With r2SCAN on HSE06 geometries, we obtain for a Co dopant on a Hf site (Co$_{Hf}$) in HfZrO$_{4}$ (space group Pc) (polar orthorhombic phase, Hf and Zr in alternate (001) planes, charge -1, spin 2, about C1 symmetry, nucleus: Zr with 7 O at 2.00 to 2.29 Å, 3.54 Å from the atom with the most spin) (remark: not checked against measurements; the sign means little, as η is near 1) a ⁹¹Zr quadrupole coupling constant C$_{Q}$ of -22.9 MHz.
Calculations on Si on Zr's site next to Ti on Zr's site in monoclinic ZrO2 (space group P21/c) (charge -1, spin 1/2, about C1 symmetry, nucleus: Zr with 7 O at 2.06 to 2.29 Å, 3.34 Å from the atom with the most spin) with PBEsol on HSE06 geometries (remark: not checked against measurements) yield a ⁹¹Zr quadrupole coupling constant C$_{Q}$ of -21.6 MHz.
Calculations on a Zr dopant on a Hf site paired with a Lu dopant on a Hf site (Zr$_{Hf}$–Lu$_{Hf}$) in monoclinic HfO$_{2}$ (charge 0, spin 1/2, about C1 symmetry, nucleus: Zr with 7 O at 2.01 to 2.27 Å, part of the defect, 3.8 Å from the atom with the most spin) with PBEsol on HSE06 geometries yield a ⁹¹Zr quadrupole coupling constant C$_{Q}$ of -24.0 MHz and a net unpaired spin inside the atomic Voronoi polyhedron of -0.002 electrons.
Calculations on an Y dopant on a Zr site paired with a P dopant on a Si site (Y$_{Zr}$–P$_{Si}$) in zircon-type ZrSiO$_{4}$ (charge +1, spin 1/2, about Cs symmetry, nucleus: Zr with 8 O at 2.06 to 2.28 Å, 2.28 Å from the atom with the most spin) with HSE yield a ⁹¹Zr quadrupole coupling constant C$_{Q}$ of -24.7 MHz, an asymmetry parameter η of 0.14, a net unpaired spin inside the atomic Voronoi polyhedron of -0.010 electrons, a s-orbital spin population in the atom's PAW sphere of -0.001 electrons, a local p-channel spin population (PAW-sphere projection) of -0.001 electrons and an atomic d spin population ρ$_{d}$ (PAW sphere) of -0.007 electrons.